crystal; symmetry; case; theory; result
double perovskite MgLa₂GeO₆; -; at p = 20 GPa; SCAN; theoretical lowest direct band-gap energy E_dir 5.063 eV
Al1 Ni6 Zr1; P4/mmm; at p = 16 GPa; r2SCAN meta-GGA; average volume per atom 11 Å^3/atom
Cd2 S1 Se3 Sn2; R3m; -; MACE-MPA-0 (machine-learned potential); average volume per atom 25 Å^3/atom
Ba1 F1 S2 Y1; P4/mmm; -; HSE06 hybrid DFT; theoretical energy gap 2.9 eV